Calculated properties

A complex of scandium at the zirconium position and hydrogen in an interstitial position (Sc_Zr–H_i) in monoclinic ZrO2 [P21/c, no. 14] (in its lowest form at each charge) was studied in r2SCAN (remark: not checked against measurements), where its V_rel (q = 0) equals -1.2 Å³, its slope of the defect formation energy versus biaxial strain in the (001) plane (tensile positive) for charge state 0 equals -35 meV/% and its ∂E_form/∂ε for [100] uniaxial loading with free lateral relaxation, tensile strain positive, charge 0 equals -7 meV/%.

Within HSE06, a complex of boron at the gallium position and iron at the gallium position (B_Ga–Fe_Ga) in gallium nitride (GaN) (in its lowest form at each charge) (remark: not checked against measurements) is found to have a defect relaxation volume in charge state -1 at EF = E_VBM of -10.7 Å³, a relaxation volume for q = -1, EF at the CBM of -16.8 Å³, a rate of change of the formation energy with equibiaxial tensile strain in (001), charge -1, Fermi level at the top of the valence band of 215 meV/%, a strain sensitivity of the defect formation energy under [100] uniaxial tensile stress, signed minimum over orientations (q = -1, Fermi level at VBM) of 47 meV/% and a maximum strain derivative of the defect formation energy over orientations, uniaxial tension along [100], charge state -1, Fermi level at the VBM of 88 meV/%.

A complex of calcium at the hafnium position and copper in an interstitial position (Ca_Hf–Cu_i) in monoclinic HfO2 [P21/c, no. 14] (in its lowest form at each charge) was studied in HSE06 (remark: not checked against measurements), where its defect relaxation volume in charge state -1 at EF = E_VBM equals 13.3 Å³, its relaxation volume for q = -1, EF at the CBM equals 13.2 Å³, its rate of change of the formation energy with equibiaxial tensile strain in (001), charge -1, Fermi level at the top of the valence band equals -268 meV/% and its dE_f/dε (uniaxial stress ∥ [100], tensile ε > 0, q = -1, EF = E_VBM) equals -118 meV/%.

A complex of gallium at the silicon position and nitrogen at the carbon position (Ga_Si–N_C) in 4H-SiC (in its lowest form at each charge) was studied in r2SCAN (remark: not checked against measurements), where its V_rel (q = 0) equals 1.4 Å³, its slope of the defect formation energy versus biaxial strain in the (001) plane (tensile positive) for charge state 0 equals -35 meV/% and its ∂E_form/∂ε for [100] uniaxial loading with free lateral relaxation, tensile strain positive, charge 0 equals -14 meV/%.